Simulation summary

[r2SCAN meta-GGA] amorphous Ga2O3, Ga atom (bonded to 5 O; 3.09 Å from the defect) at interstitial H (charge -1; as a hydroxyl; nearest metals Ga at 2.5 Å, Ga at 2.5 Å, Ga at 2.8 Å, Ga at 2.9 Å and Ga at 3.1 Å) (remark: not checked against measurements; a learned potential made the glass; metals trap two of the electrons; without the cell's charged background, about 0.2 eV higher per unit of positive charge; with the core hole its sign may differ): Ga 1s XPS binding energy shift (initial-state approximation) referenced to the mean of all Ga sites in the defect-free film = -0.28 eV, Ga 1s binding energy shift in the initial-state approximation, relative to the same atom without the defect = -0.40 eV
[r2SCAN meta-GGA] a-InGaZnO (In:Ga:Zn = 2:1:2), Ga atom (with a share of the trapped electrons; neighbours O at 1.92, 1.94 and 1.97 Å; nearest metal Zn at 2.41 Å; 1.82 Å from the defect) at an O vacancy holding one H (charge -1; as H on metal; the missing O was bonded to 1 In, 1 Ga and 1 Zn; nearest metals Ga at 1.8 Å, Zn at 1.9 Å, Zn at 2.5 Å, In at 2.7 Å and Ga at 3.6 Å) (remark: not checked against measurements; a learned potential made the glass; it may ionize in a larger cell; metals trap two of the electrons, and in HSE06 such forms are almost never as stable as charge +1; without the cell's charged background, about 0.2 eV higher per unit of positive charge; with the core hole its sign may differ): Ga 1s XPS binding energy shift (initial-state approximation) referenced to the mean of all Ga sites in the defect-free film = -0.25 eV, Ga 1s binding energy shift in the initial-state approximation, relative to the same atom without the defect = -0.36 eV
[r2SCAN meta-GGA] a-InGaZnO (In:Ga:Zn = 1:3:6), Ga atom (bonded to 4 O; 1.99 Å from the defect) at an O vacancy (charge +2; the missing O was bonded to 2 Ga and 1 Zn; nearest metals Ga at 1.6 Å, Ga at 2.0 Å, Zn at 2.4 Å, Ga at 3.3 Å and Zn at 3.3 Å) (remark: not checked against measurements; a learned potential made the glass; includes a lasting rearrangement of the glass; without the cell's charged background, about 0.2 eV higher per unit of positive charge; with the core hole its sign may differ): Ga 1s XPS binding energy shift (initial-state approximation) referenced to the mean of all Ga sites in the defect-free film = 0.25 eV, Ga 1s binding energy shift in the initial-state approximation, relative to the same atom without the defect = 0.17 eV